compound, space group, case, method, e²qQ/h of ²⁷Al [MHz], ∫(ρ↑ − ρ↓) dV over the atom's Voronoi cell [electrons]
wurtzite AlN, P63mc, "Al on N's site, charge +1, spin 3/2, about C3v symmetry, nucleus: Al with 4 N at 1.88 to 2.12 Å and 4 Al at 2.39 to 2.61 Å, 2.39 Å from the atom with the most spin", r2SCAN on HSE06 geometries, 8.30, 0.132
α-alumina, R-3c, "C-vacancy pair (C_Al–V_Al), charge +3, spin 5/2, about C1 symmetry, nucleus: Al with 6 O at 1.91 to 1.93 Å, part of the defect, 3.69 Å from the atom with the most spin", PBEsol on HSE06 geometries, 3.15, -0.001